Simulation summary

With r²SCAN, we obtain for In2Al2As3Sb (R3m) (+3% uniaxial strain along [1-100]) an average transverse strain of -0.716 %.
Calculations on trigonal Mg2Al2Te4Se (P-3m1) (uniaxially strained by -1% along [1-100]) with HSE06+D3 yield an average transverse strain of 0.242 %.
Calculations on tetragonal AlBP2 (P-4m2) (uniaxially strained by -1.5% along [110]) with r²SCAN yield an average transverse strain of 0.418 %.
With r²SCAN, we obtain for tetragonal SnSi5 (I-4m2) (uniaxially strained by -1.5% along [001]) an average transverse strain of 0.428 %.